DFT results

Crystal	Symmetry	Case	Method	Remark	Result
N on O's site in amorphous In-Ga oxide (In:Ga = 3:1)	-	at an O site originally bonded to Ga at 1.91 Å, In at 2.20 Å, In at 2.21 Å, In at 2.33 Å, Fermi level at the conduction band minimum, against ½N2 and ½O2	hybrid DFT (HSE06)	a learned potential made the glass; not checked against measurements, and a related check on crystals missed; one site in one model	formation energy (charge +1) 4.96 eV; formation energy (charge -1) 3.70 eV
B(NMe2)3 adsorbed on bare Cu(111)	-	coverage 1.14 per nm², intact	rev-vdW-DF2	the same calculation in r2SCAN+rVV10 missed its lab check	adsorption energy (negative if bound) -0.78 eV
clean NiAl(110)	-	surface Ni atom (bonded to 6 Al and 4 Ni, and to Cl of the adsorbate; 0.2 Å below the adsorbate-free surface's top heavy atom; one of 2 alike) beside reacted Si2Cl6 (split into Cl5Si2 (on Ni) and Cl (on Al and Ni)), surface coverage 1.08 nm⁻²	RPBE ΔSCF on r2SCAN+rVV10 geometries	its lab check passed, but had no case like this; other products may be lower	core-level Ni 2p3/2 binding energy (from the Fermi level, calibrated to one measured line) 852.47 eV; core-level Ni 2p3/2 binding-energy shift (relative to the substrate's own line) -0.40 eV
polar orthorhombic (Pca21) ZrO2 with Mg on 3.12% of the cation sites and compensating vacancies on 1.56% of the O sites	-	stress-free, one quasi-random Zr31MgO63 cell	hybrid DFT (HSE06)	-	mean static permittivity (at fixed strain) 24.7; static permittivity along the long axis a (at fixed strain) 20.7; static permittivity along b (at fixed strain) 26.1; static permittivity along the polar axis c (at fixed strain) 27.2
diamond cubic Si	Fd-3m	B on Si's site next to interstitial Cr, in its lowest form at each charge	DD-r2SCAN	-	lowest principal value of the elastic dipole (positive if it expands the crystal) (charge 0) -7.3 eV; middle principal value of the elastic dipole (positive if it expands the crystal) (charge 0) -4.6 eV; highest principal value of the elastic dipole (positive if it expands the crystal) (charge 0) -4.6 eV
YAl3N4	Cm	Fe_Al center, atomically ordered alloy, substitution at the 2a Wyckoff site, 4 neighbouring N atoms, average site–N distance 1.96 Å	DFT (r2SCAN)	-	distance from the Fe atom to its nearest neighbour, N (charge 0) 1.98 Å; displacement of the Fe atom from the lattice site (charge 0) 0.01 Å; distance from the Fe atom to its nearest neighbour, N (charge -1) 1.97 Å; displacement of the Fe atom from the lattice site (charge -1) 0.48 Å
amorphous mixed oxide of indium, gallium and zinc in the atomic proportions 3:1:2	-	Ga atom (bonded to 4 O at 1.81 to 1.85 Å), melt-quench model no. 1, without defects	r2SCAN with semicore states	such values missed their lab check; a learned potential made the glass	quadrupole coupling C_Q of ⁷¹Ga 22.2 MHz
Sb_Co defect 0.2 Å beneath the Al/Co-terminated (110) surface of CoAl	-	optimized geometry has Sb off its nominal site	rev-vdW-DF2	-	height of Sb above the clean surface's top atoms 1.49 Å; displacement of Sb from the lattice site 1.73 Å; distance from Sb to the nearest Al 2.80 Å; distance from Sb to the nearest Co 2.83 Å; Bader charge of Sb -0.61 e; largest displacement of a host atom 0.15 Å
methylated amorphous SiO2 (a model of SiOCH), with 2.8 Si-CH3 and 1.4 OH per nm²	-	reaction O-H* + Ru(cymene)(chd) → O-Ru(chd)(cymene·H)* (Ru(cymene)(chd) = (1,3-cyclohexadiene)(p-cymene)ruthenium), 1.45 nm² cell, gas at 10 Pa	transition-state theory on r2SCAN+rVV10	this method missed its lab check on sticking probabilities; a lower path may exist; one patch of a glass that a learned potential made; the slab may have a lower form; with estimated vibrations	log10 of the prefactor of the reaction from the adsorbed state in s⁻¹ (250 °C) 12.0; log10 of the rate constant of the reaction from the adsorbed state in s⁻¹ (250 °C) -3.3
the aqueous cleavage of the Si-O bond of SiF3-OPO(OH)2 (a cluster model of phosphosilicate glass) by water (helped by H3PO4)	-	3 further explicit waters, etchant at 1 mol/L, associative path	ωB97M-V/SMD//B3LYP-D4	this method missed its lab check	electronic energy of the product complex relative to the separated reactants -97.9 kJ/mol
hexagonal gallium mononitride	-	B_Ga center, charge +1, spin 1/2, about C3v symmetry, nucleus: B with 3 N at 1.53 Å, part of the defect, 2.75 Å from the atom with the most spin	DD-PBE0 on HSE06 geometries	-	isotropic ¹¹B hyperfine coupling a -0.09 MHz; axial ¹¹B hyperfine coupling b (A∥ = a + 2b) 0.60 MHz; quadrupole coupling eQVzz/h of ¹¹B 3.63 MHz; net spin on the atom (in its Voronoi cell) -0.001 electrons
decomposition of adsorbed SiHN(C(CH3)(NCH3))(CH3) to adsorbed N,N'-dimethylacetamidinate and adsorbed SiH over Si-terminated NiSi2(111)	-	Me-amd: N,N'-dimethylacetamidinate	harmonic transition-state theory on r2SCAN+rVV10//rev-vdW-DF2	the same calculation in rev-vdW-DF2 missed its lab check on barriers; the barrier may be too low, as DFT didn't follow the whole path	log10 of the forward rate constant in s⁻¹ (200 °C) 5.4; log10 of the forward rate constant in s⁻¹ (300 °C) 6.9; log10 of the forward rate constant in s⁻¹ (400 °C) 7.9; log10 of the backward rate constant in s⁻¹ (300 °C, per site at unit coverages) 7.0